## La1 Pd1 (#63)
phonons alone in r2SCAN, at 300 K results
electron MFP at 300 K (r²SCAN, incl. SOC correction if any): 5.6 nm
resistivity due to phonon scattering at 300 K, calculated with the r2SCAN functional and any correction for spin-orbit interaction: 22.73 μΩ cm

## Sn1 Ti3(221) slab (#221)
r2SCAN+rVV10 results
E_surf: 1.87 J m⁻²

## CuAu-ordered In0.5Al0.5As
r²SCAN results
enthalpy of formation: -0.49 eV/atom

## Ba1 Pd1 Sn1 (#62)
r2SCAN, from the Fermi surface results
average unscreened plasma frequency: 2.44 eV

## zinc-blende MgSe(110) slab (#216)
r²SCAN results
E_surf: 0.54 J m⁻²

## As1 Pd5 Zn1 (#123)
r²SCAN results
crystal density: 10.37 g cm⁻³
energy relative to competing phases: -11 meV per atom
atomization energy per atom: 3.98 eV/atom
DOS(EF): 0.31 per eV per atom

## Cs1 N2 P1 (#64)
rev-vdW-DF2 results
atomic volume: 17.4 Å3/atom

## Be2 Mg1 Te3 (#9)
r2SCAN, harmonic results
frequency of the lowest-lying optic mode at the Brillouin-zone centre (r²SCAN, imaginary taken as negative): 59 1/cm
highest Γ-point phonon frequency without LO-TO splitting (r2SCAN): 453 1/cm
r2SCAN frequency of the softest cell-doubling mode (imaginary shown as negative): 44 1/cm
max. imag. phonon freq. (r2SCAN, listed as negative, 0 if none): 0 1/cm
r²SCAN maximum phonon frequency ω_max: 482 1/cm
mean phonon wavenumber at the r²SCAN level: 230 1/cm

## Pd4 Pr1 Sb2(110) slab (#136)
r²SCAN results
work function φ: 4.54 eV

## Ba1 I4 Li2 (#66)
r²SCAN results
crystal density: 4.11 g cm⁻³
energy relative to competing phases: 20 meV per atom
atomization energy per atom: 3.13 eV/atom

## La3ZnGa2 (P-3m1)
r2SCAN, for the best-conducting or the mean polarisation results
remark: above a zero of ε1 at 0.62 eV that is too damped to count
lowest plasmon energy for the most conductive or the average polarisation: 12.31 eV

## Bi2MnScO6 (C2/c)
HSE results
calculated bandgap: 3.38 eV